crystal  symmetry  case  functional  remark  result
AgAuAl₂O₄  P-6m2, hexagonal  hole transport  HSE06 + spin-orbit coupling  -  highest power factor over relaxation time (300 K) 29 ×10¹⁰ W/(m K² s); highest power factor over relaxation time (600 K) 55 ×10¹⁰ W/(m K² s); highest power factor over relaxation time (900 K) 76 ×10¹⁰ W/(m K² s)
MnAlSi  I4mm, tetragonal  conduction electrons  HSE06 + spin-orbit coupling  -  highest power factor over relaxation time (with a coefficient of at least 100 microvolt per K, 300 K) 25 ×10¹⁰ W/(m K² s)
AgBiSCl₂  Cmcm, orthorhombic  hole transport  r2SCAN + spin-orbit coupling  The undoped crystal's own electrons and holes change the coefficient by 10 μV/K or more up to 10¹⁹ per cm³ at 900 K, and the second set's often at heavier doping and lower temperature too. Those values hang on the gap, and on giving electrons and holes the same relaxation time. r2SCAN usually makes a gap too narrow. HSE06 gives these bands a gap of 1.55 eV  highest power factor over relaxation time (300 K) 15 ×10¹⁰ W/(m K² s); highest power factor over relaxation time (600 K) 32 ×10¹⁰ W/(m K² s); highest power factor over relaxation time (900 K) 43 ×10¹⁰ W/(m K² s)
Cs2NaErCl6  Fm-3m  electrons  r2SCAN + spin-orbit coupling  -  highest power factor over relaxation time (300 K) 11 ×10¹⁰ W/(m K² s); highest power factor over relaxation time (600 K) 25 ×10¹⁰ W/(m K² s); highest power factor over relaxation time (900 K) 31 ×10¹⁰ W/(m K² s)
BiScV2O8  P-3m1  electrons  HSE06 + spin-orbit coupling  -  highest power factor over relaxation time (300 K) 8.3 ×10¹⁰ W/(m K² s); highest power factor over relaxation time (600 K) 15 ×10¹⁰ W/(m K² s); highest power factor over relaxation time (900 K) 18 ×10¹⁰ W/(m K² s)
Li2CaSiO4  I-42m  electrons  r2SCAN + spin-orbit coupling  -  highest power factor over relaxation time (300 K) 2.9 ×10¹⁰ W/(m K² s); highest power factor over relaxation time (600 K) 8.0 ×10¹⁰ W/(m K² s); highest power factor over relaxation time (900 K) 18 ×10¹⁰ W/(m K² s)
Ca₂MgMoN₄  Pmn2₁, orthorhombic  conduction electrons  r2SCAN + spin-orbit coupling  -  highest power factor over relaxation time (300 K) 9.7 ×10¹⁰ W/(m K² s); highest power factor over relaxation time (600 K) 21 ×10¹⁰ W/(m K² s); highest power factor over relaxation time (900 K) 29 ×10¹⁰ W/(m K² s)
SrCuScSe₃  P2₁/m, monoclinic  conduction electrons  r2SCAN + spin-orbit coupling  The undoped crystal's own electrons and holes change the coefficient by 10 μV/K or more up to 10¹⁸ per cm³ at 600 K and up to 10¹⁹ at 900 K, and the second set's often at heavier doping and lower temperature too. Those values hang on the gap, and on giving electrons and holes the same relaxation time. r2SCAN usually makes a gap too narrow. HSE06 gives these bands a gap of 1.27 eV  highest power factor over relaxation time (300 K) 6.7 ×10¹⁰ W/(m K² s); highest power factor over relaxation time (600 K) 13 ×10¹⁰ W/(m K² s); highest power factor over relaxation time (900 K) 18 ×10¹⁰ W/(m K² s)